First-principles data

compound & space group & functional & result \\
\hline
cubic Fr$_2$LiEuAt$_6$ & Fm$\bar{3}$m & r2SCAN+rVV10 & Fermi-level DOS including spin-orbit effects 0.74 per eV per atom \\
rhombohedral Mg-Rh-Sn compound MgRh$_2$Sn$_4$ & R$\bar{3}$m & r2SCAN meta-GGA & Fermi-level DOS including spin-orbit effects 0.42 per eV per atom \\
Ra4TeI5 & Immm & r2SCAN+rVV10 & Fermi-level DOS including spin-orbit effects 0.34 per eV per atom \\
cubic Na-Pm-Pt compound NaPmPt$_4$ & F$\bar{4}$3m & r2SCAN meta-GGA & Fermi-level DOS including spin-orbit effects 0.69 per eV per atom \\
rhombohedral Hf-Nb-Co compound HfNb$_3$Co$_8$ & R3m & r2SCAN meta-GGA & Fermi-level DOS including spin-orbit effects 0.70 per eV per atom; atomisation energy per atom including spin-orbit effects 5.29 eV atom⁻¹ \\
Sr2Au2Ge & C2/m & r2SCAN meta-GGA & Fermi-level DOS including spin-orbit effects 0.43 per eV per atom \\
orthorhombic La-Au-Zn compound La$_6$Au$_5$Zn & Immm & r2SCAN meta-GGA & Fermi-level DOS including spin-orbit effects 0.68 per eV per atom \\
tetragonal Y-Cu-Au-Al compound Y$_2$CuAu$_3$Al$_4$ & P$\bar{4}$m2 & r2SCAN meta-GGA & Fermi-level DOS including spin-orbit effects 0.41 per eV per atom \\
tetragonal Pd-Au-Sn compound PdAuSn$_4$ & P4/mmm & r2SCAN meta-GGA & Fermi-level DOS including spin-orbit effects 0.39 per eV per atom \\
orthorhombic Ta-Rh-Pt compound TaRhPt & Imm2 & r2SCAN meta-GGA & Fermi-level DOS including spin-orbit effects 0.62 per eV per atom; atomisation energy per atom including spin-orbit effects 6.62 eV atom⁻¹ \\
tetragonal Sr-Mg-Au-Zn compound SrMgAu$_2$Zn & I$\bar{4}$m2 & r2SCAN meta-GGA & Fermi-level DOS including spin-orbit effects 0.43 per eV per atom \\
tetragonal Ca-Au-Al compound CaAuAl & P4/nmm & r2SCAN meta-GGA & Fermi-level DOS including spin-orbit effects 0.47 per eV per atom \\
orthorhombic La$_9$B$_3$C$_6$I$_5$ & Pmmn & r2SCAN meta-GGA & Fermi-level DOS including spin-orbit effects 0.43 per eV per atom \\
CaRuIrB2 & I-4m2 & r2SCAN meta-GGA & Fermi-level DOS including spin-orbit effects 0.30 per eV per atom; atomisation energy per atom including spin-orbit effects 5.95 eV atom⁻¹ \\
monoclinic lanthanum gold arsenide (La$_3$Au$_2$As$_4$) & C2/m & r2SCAN+rVV10 & Fermi-level DOS including spin-orbit effects 0.30 per eV per atom \\
tetragonal Ti-Ta-Mo compound TiTa$_2$Mo & P4/mmm & r2SCAN meta-GGA & Fermi-level DOS including spin-orbit effects 1.09 per eV per atom \\